Task: estimate the HSE12 result for Bi$_{7}$SbTe$_{12}$ (Pm, #6).
Answer: calculated bandgap energy 1.05 eV

Task: estimate the DFT-LDA result for Sr$_{2}$MgAg$_{4}$Ga$_{3}$ (P$\bar{4}$m2, #115).
Answer: density of states within about 0.2 eV of the Fermi energy 0.523 states/eV per atom

Task: estimate the DFT (PBEsol) result for GdAl2 (Fd-3m).
Answer: magnetic moment per atom 2.46 μ_B/atom
When it is measured, the saturation moment per atom is 2.37 μB (printed per Gd atom).

Task: estimate the SevenNet-l3i5 (machine-learned potential) result for Fe$_{2}$Cu$_{3}$Ge (P6$_{3}$/mmc, #194).
Answer: volume per atom 13.0 Å³/atom

Q: What does DFT (PBEsol) give for Ga2Al3AsSb4 (Cm) (-1% uniaxial strain along [010])?
A: The calculated E$_{g}$ (direct) is 0.380 eV.

Task: estimate the r2SCAN meta-GGA result for Lu$_{2}$S$_{2}$Te (Immm, #71).
Answer: hole effective mass m$_{h}$* harmonically averaged over directions 0.333 m₀

Task: estimate the r2SCAN meta-GGA result for PdNi$_{2}$Al (P4/mmm, #123).
Answer: magnetic moment per atom 0.21 μ_B/atom

Task: estimate the DFT (PBEsol) result for RbY2TlSe4 (P-6m2) (+1% biaxial strain in the (11-20) plane).
Answer: volume per atom 29.0 Å³/atom